Simulation summary

InSb (indium(III) antimonide), -1% uniaxial strain along [110] by PBE+D3 -> calculated band-gap energy 0.00 eV [expt.: unstrained InSb (zincblende, F-43m): band gap = 0.18 eV (298 K)]
PbGeCO (P3m1) by PBEsol (remark: doubtful) -> average DOS within approximately ±0.2 eV of the Fermi level 0.164 states/eV per atom